Calculated properties

| compound | symmetry | theory | result |
|---|---|---|---|
| rhombohedral CaRh4Ga2Si | R-3m, no. 166 | r²SCAN | absorptive part ε_2 of the interband dielectric function averaged from 800 to 2500 nm 29 |
| tetragonal ordered Sr0.5Ca0.5F2 | P4/mmm, no. 123 | HSE | theoretical band gap 9.05 eV |
| hexagonal Mg3NiAl3Si2 | P-62m, no. 189 | r²SCAN | closest Ni–Al contact distance 2.51 Å; closest Al–Si contact distance 2.58 Å; closest Mg–Ni contact distance 2.64 Å |
| Cr4GeSe8 | F-43m | r²SCAN | shear modulus 27.4 GPa; Young's modulus 70.3 GPa; negative ratio of transverse to axial strain 0.28; mass density 5.25 g/cm³; B 53.7 GPa; universal anisotropic index 0.18 |
| triclinic Ni2Ir2Cu | P-1, no. 2 | r²SCAN | Ni 3d orbital occupancy per atom 8.8; mean energy of the filled nickel 3d states measured from the Fermi level -1.98 eV; Ir 5d orbital occupancy per atom 7.9; mean energy of the filled iridium 5d states measured from the Fermi level -3.89 eV; Cu 3d orbital occupancy per atom 9.7; mean energy of the filled copper 3d states measured from the Fermi level -3.03 eV |
| C24H22N8O8Zn | P-1 | r2SCAN+rVV10 | N 2p orbital occupancy per atom 3.2; N 2p-band center vs. VBM (occupied states) -5.54 eV; H 1s orbital occupancy per atom 0.6; H 1s-band center vs. VBM (occupied states) -6.40 eV |
| orthorhombic Ca2Cu3In5 | Cmc21, no. 36 | r²SCAN | E_form -0.31 eV atom⁻¹ |
| orthorhombic AgTe3I | Pmna, no. 53 | r2SCAN+rVV10 | average partial charge on silver by Bader partitioning 0.24 e; average partial charge on tellurium by Bader partitioning 0.07 e; average partial charge on iodine by Bader partitioning -0.45 e |